First-principles data

MgZn3SnSiO8 in R3m by DFT-r2SCAN → heat of formation -2.08 eV atom⁻¹
LaPtGe in I41md, (110) surface, 4.6 Å film by WC → vacuum work function 3.11 eV
lautite (CuAsS) in Pnma by DFT-PBEsol → calculated E$_{gap}$ 0.00 eV
GaAl7As4Sb4 in Cm, Sn substituting for Sb (site 4 of 4), 12.5% Sn by optB88-vdW → calculated maximum gap around the Fermi energy 0.226 eV, calculated ε(lowest unoccupied) − ε(highest occupied) 0.000 eV
PtNiSi$_2$ in #31 by DFT-r2SCAN → average DOS within approximately ±0.2 eV of the Fermi level 0.251 states/eV per atom
NiZnSn$_2$ in #164 by DFT-PBEsol → bulk modulus B 88 GPa
willemite-II Si$_3$N$_4$, neutral interstitial lithium atom, N-rich case, periodic cell with 28 atoms by MACE-MPA-0 (machine-learned potential) → formation energy 1.97 eV
(110) NaS$_2$ surface in #122, 10.3 Å thick by DFT-PBE → ionisation energy 5.43 eV
ordered Sc$_{0.5}$In$_{0.5}$N in #12 by DFT-PBEsol → electron effective mass 0.58 m0
NaLiCr$_2$O$_4$ in #2, lead replacing chromium, substituted fraction x = 1/8 by revPBE → net μ$_{spin}$ per cell 2 μ_B, maximum local spin moment 2.704 μ_B
AgInCl4 in C2/m, sheet, 2 layers by revTPSS → E$_{vac}$ − E$_{CBM}$ 4.50 eV
(11-20) CuAl surface in #166, 5.5 Å thick by WC (remark: doubtful) → average DOS within approximately ±0.2 eV of the Fermi level 0.413 states/eV per atom
KNbF$_6$ in #132, molybdenum replacing niobium, substituted fraction x = 1/4 by DFT-PBE → a-axis lattice constant 5.347 Å, cell length c 9.964 Å, mean dopant–neighbour distance over the 6 closest atoms 1.907 Å, per-atom volume change ΔV/V$_0$ -0.240 %
Ge2Sb2Te5 in Cm, (010) surface, 6.1 Å film by DFT (LDA) → ionisation energy 4.83 eV
ordered Hf$_{0.5}$Zr$_{0.5}$O$_2$ in #7, neutral vacancy on the oxygen sublattice (site 4 of 4), 24-site supercell by DFT-HSE06 → calculated maximum gap around the Fermi energy 3.291 eV, calculated ε(lowest unoccupied) − ε(highest occupied) 1.826 eV
(11-20) HfLiGa surface in #187, 4.4 Å thick by PET-OMAD-S (machine-learned potential) → γ$_{surf}$ 1.21 J/m²
FeCo2Si6 in P-3m1 by WC → average DOS within approximately ±0.2 eV of the Fermi level 0.522 states/eV per atom
TaNbTe8 in P422, (100) surface, 19.9 Å film by RPBE → calculated E$_{gap}$ 0.00 eV
tetradymite-type Sb$_2$SeTe$_2$ in #166, sheet, 1 monolayer by DFT (LDA) → E$_{vac}$ − E$_{CBM}$ 4.56 eV
RbKH$_2$In$_2$B$_2$P$_4$O$_{18}$ in #1 by SevenNet-l3i5 (machine-learned potential) → bulk modulus B 53 GPa
Bi$_2$SeS$_2$ in #6 by PET-OMat-S+D3(BJ) (machine-learned potential) → bulk modulus B 33 GPa
InGaAlP3 in P3m1 by DFT-PBE → calculated maximum gap around the Fermi energy 0.931 eV, calculated ε(lowest unoccupied) − ε(highest occupied) 0.931 eV
ordered Sn$_{0.25}$Ge$_{0.75}$ in #8, neutral vacancy on the germanium sublattice (site 8 of 9), Sn-rich case, periodic cell with 24 atoms by PET-OMat-S (machine-learned potential) → formation energy 2.14 eV
Zr₂HfSnTe₈ in P2/m, 2D sheet, 1L by DFT-PBE → vacuum work function 4.92 eV